First-principles data

Task: estimate the DFT (r2SCAN) result for RhAl2 (space group Fd-3m, cubic).
Answer: volume 14.9 Å³/atom

Q: What does DFT (r2SCAN) give for Mg3Zn3As4 (space group Cm, monoclinic)?
A: The electron effective mass is 0.15 m_e.

Q: What does DFT (r2SCAN) give for ZrPdAg (space group I4mm, tetragonal)?
A: The elastic constant (C11) is 181 GPa, the elastic constant (C12) is 143 GPa, the elastic constant (C13) is 101 GPa, the elastic constant (C33) is 234 GPa, the elastic constant (C44) is 58.3 GPa and the elastic constant (C66) is 96.0 GPa.

Task: estimate the DFT (r2SCAN) result for LiIO2F2 (space group Cmcm, orthorhombic).
Answer: electron mass (along a) 0.67 m_e, electron mass (along c) 1.5 m_e and electron mass (along b) 28 m_e

Task: estimate the DFT (r2SCAN) result for Mg2AuZn (space group P21/m, monoclinic).
Answer: interband ε2 (3 eV) 8.5 and interband ε2 (5 eV) 2.7

Q: What does DFT (r2SCAN) give for Ca2Pd3Al9 (space group C2/c, monoclinic)?
A: The volume is 17.1 Å³/atom.

Q: What does r2SCAN+U give for V3O4F2 (space group C2/m, monoclinic)?
A: The nearest neighbours (V–O) is 1.74 Å and the nearest neighbours (V–F) is 2.00 Å.

Q: What does DFT (r2SCAN) give for MgNi2Pd8 (space group P-1, triclinic)?
A: The states at the Fermi level is 0.70 per eV per atom.